DFT results

According to PBEsol, Sr2HfZrO6 in Fm-3m, No. 225 has an average volume per atom of 13.9 Å^3/atom.
At the SCAN level, a (11-20)-oriented surface of lanthanum lutetium oxide (LaLuO3) in P3m1, No. 156 (7.5 Å film) shows a VBM depth below vacuum of 4.33 eV.
According to TM, a substitutional selenium impurity at the arsenic site (site 2 of 2) in In4Ga4As3Sb5 in P1, No. 1 (1 in 6) (remark: doubtful: it includes the strain energy of another functional's geometry) has a substitution energy E_sub of -0.17 eV.
At the PBEsol level, As substituting for Se (site 2 of 5) in Cd7ZnSe5Te3 in Pm (1 in 10) shows a substitution energy E_sub of 1.74 eV.
According to SevenNet-0 (machine-learned potential), the MgHgS2 (0 1 0) surface in Pmc2_1, No. 26 (14.0 Å film) has a surface energy σ of 0.17 J/m².
According to optB86b-vdW, a substitutional cadmium impurity at the aluminum site (site 3 of 4) in GaAl2N2As in P3m1, No. 156 (1 in 16) (remark: doubtful: it includes the strain energy of another functional's geometry) has a substitution energy E_sub of 2.04 eV.
At the LDA level, the Mg3Y3Zn2Al (10-10) surface in P-62m, No. 189 (13.1 Å film) shows a work function φ of 3.30 eV.
According to rev-vdW-DF2, Be6SeS5 in P31m, No. 157 has an average volume per atom of 16.1 Å^3/atom.
At the PBEsol level, MgLaRu in P31m shows a density of states within about 0.4 eV of the Fermi energy of 0.580 states/eV per atom.
According to HSE06, a (101) film of CoIn2 (about 8 Å thick, with Ir for the outermost Co) (remark: doubtful: the cells may be in different spin or electronic states, so their differences needn't come from the stated change) has a density of states within about 0.2 eV of the Fermi energy of 0.280 states/eV per atom.
At the PBEsol level, the half-Heusler ScNiBi (1 1 0) surface (10.9 Å film) shows a surface energy σ of 1.36 J/m².
At the PET-MAD-S 1.6 (machine-learned potential) level, a substitutional tin impurity at the gallium site (site 3 of 3) in In5Ga3Sb8 in P1, No. 1 (1 in 6) shows a substitution energy E_sub of 0.49 eV.
At the r²SCAN level, a (1 0 0)-oriented surface of baryte (barium sulphate) (4.4 Å film) shows an electron affinity (EA) of 1.06 eV.
At the HSEsol level, a 2D sheet of In2Si2Te5S shows a theoretical band-gap energy of 1.39 eV.
According to PET-OMAD-S (machine-learned potential), Ag3In2GaSe6 in C2/m, No. 12 has an average volume per atom of 21.0 Å^3/atom.
According to PBEsol, the CeIr2Ge2 (1 0 0) surface in P4/nmm, No. 129 (8.4 Å film) has a net magnetization of 0.01 Bohr magnetons per atom.